First-principles data

Q: What does HSE06 (partly with r²SCAN force constants) + T-matrix and Boltzmann transport give for C-site Ca in 4H-SiC (4H polytype, Ca on the hexagonal C site and relaxed off it, q = +3, 1 unpaired electron, carrier scattering excluded, 1e20 defects/cm³, averaged over directions) (remark: the same calculation in r2SCAN missed its lab check on dopants that give free carriers; leaves out scattering by the defect's spin or reorientation; may not be converged in the phonon mesh; rough, as its electronic state depends on the k-points)?
A: The lattice thermal conductivity at 300 K with defect scattering from the mass difference only is 322 W/(m·K).